{"compound": "cubic DyPd2Cd", "space_group": "No. 225", "method": "a learned potential, at 300 K with vibrations, on a structure that the potential relaxed and DFT didn't", "MLIP atomic volume at 300 K with phonon contributions [Å3/atom]": 18.90}
{"compound": "Zr5CSb3", "space_group": "P63/mcm", "method": "a learned potential, at 300 K with vibrations, on a structure that the potential relaxed and DFT didn't", "MLIP atomic volume at 300 K with phonon contributions [Å3/atom]": 19.60}
{"compound": "orthorhombic TaNbSn", "space_group": "No. 63", "method": "a learned potential, at 300 K with vibrations, on a structure that the potential relaxed and DFT didn't", "MLIP atomic volume at 300 K with phonon contributions [Å3/atom]": 18.80}
{"compound": "hexagonal BaAu4Si", "space_group": "No. 191", "method": "a learned potential, at 300 K with vibrations, on a structure that the potential relaxed and DFT didn't", "MLIP atomic volume at 300 K with phonon contributions [Å3/atom]": 21.24}
{"compound": "orthorhombic LaY2Tc", "space_group": "No. 62", "method": "a learned potential, at 300 K with vibrations, on a structure that the potential relaxed and DFT didn't", "MLIP atomic volume at 300 K with phonon contributions [Å3/atom]": 28.13}
{"compound": "Pd2Cu3Cd4In", "space_group": "P4/mmm", "method": "a learned potential, at 300 K with vibrations, on a structure that the potential relaxed and DFT didn't", "MLIP atomic volume at 300 K with phonon contributions [Å3/atom]": 16.33}
{"compound": "hexagonal Lu3Pd3Sb2As", "space_group": "No. 189", "method": "a learned potential, at 300 K with vibrations, on a structure that the potential relaxed and DFT didn't", "MLIP atomic volume at 300 K with phonon contributions [Å3/atom]": 20.20}
{"compound": "MgMoZn8", "space_group": "P-3m1", "method": "a learned potential, at 300 K with vibrations, on a structure that the potential relaxed and DFT didn't", "MLIP atomic volume at 300 K with phonon contributions [Å3/atom]": 15.15}